{"formula": "cubic perovskite strontium metasilicate", "xc": "HSE06 hybrid DFT", "calculated band gap [eV]": 4.64}
{"formula": "AuAgIn", "sg": "I4mm", "case": "(110) surface, 6.7 Å film", "xc": "HISS", "calculated band gap [eV]": 0.00}